Calculated properties

SnCs2BrI5 (space group No. 107), under biaxial strain of +2.4% in the (001) plane, other dimensions fixed by PET-MAD-S 1.6 (machine-learned potential) → elastic strain energy 3.428 meV atom⁻¹, direction-averaged in-plane stress σ_ip (positive for tension) 0.509 GPa
ZrHfBa2O6 (space group No. 123), -1% uniaxial deformation along [110] by PBEsol → elastic strain energy 1.213 meV atom⁻¹, longitudinal stress in uniaxial tension (+) or compression (−) -2.473 GPa